1. monoclinic Mg4Pb4S7Se in Cm, #8, -1% biaxial strain in the (100) plane: DFT (PBEsol) cell volume per atom 26.6 Å3/atom